{"formula": "La4Pt4Bi3Sb", "sg": "#215", "xc": "MACE-MPA-0+D3(BJ) (machine-learned potential)", "modulus of rigidity (Hill average) [GPa]": 33.66, "aggregate Young's modulus Y (VRH) [GPa]": 90.24, "frequency of the highest optical mode at Γ in the computed cell [cm-1]": 145.7, "excess enthalpy over a mechanical mixture of F-43m LaPtBi and F-43m LaPtSb [meV/atom]": -1.028, "Poisson's ratio (Voigt–Reuss–Hill average)": 0.341, "longitudinal wave velocity of the polycrystalline aggregate [km/s]": 3.580}
{"formula": "(10-10)-oriented HfSiC2 surface", "sg": "#186", "case": "t_film = 14.6 Å", "xc": "GGA-PBE", "average nearest-neighbour interatomic distance [Å]": 1.936, "film thickness (nucleus to nucleus) [Å]": 12.94, "smallest interatomic separation [Å]": 1.779}
{"formula": "SiO2", "case": "film, in (0001) orientation,, approximately 7 Å thick", "xc": "LAK", "EA [eV]": 4.66}
{"formula": "W4Se5Te3", "sg": "#6", "case": "neutral W-on-Se antisite (site 2 of 5), 24-site supercell", "xc": "PBE+rVV10L", "remark": "doubtful", "total magnetization of the cell [μ_B]": 0.354, "maximum local spin moment [μ_B]": 0.141}